First-principles data

With TASK, we obtain for a near-interface O vacancy in a-Al2O3/β-Ga2O3(-201) (at a depth of 5.4 Å in amorphous Al2O3 from interface 2, 3-fold coordinated by Al) (remark: one site in one model; not converged with the cell's size; a lower structure may be missing; the same calculation in HSE06 missed its lab check) an E(+2/0) − E_V(β-Ga2O3) of 3.28 eV.